{"formula": "α-cristobalite SiO2(101) with 4.9 Q3 silanols (single Si-OH) per nm²", "case": "reaction Hf-O-H* + Ti(OMe)4 → Hf-O-Ti(OMe)3* + MeOH (next cycle's ligand exchange; following O-H* + HfCl4 → O-HfCl3* + HCl and then O-HfCl3* + H2O → O-HfCl2(OH)* + HCl and then O-HfCl2(OH)* + H2O → O-HfCl(OH)2* + HCl and then O-HfCl(OH)2* + H2O → O-Hf(OH)3* + HCl; the grafted Hf is bonded to one O and one OH of the surface), 1.63 nm² cell", "xc": "r2SCAN+rVV10", "remark": "not checked against measurements", "E_ads before reaction (negative = bound) [eV]": -2.19, "reaction energy with both reactants and products at infinite separation [eV]": -0.87, "reaction energy excluding product desorption (separated reactants to adsorbed products) [eV]": -2.02, "ΔE_des of the gaseous product [eV]": 1.15}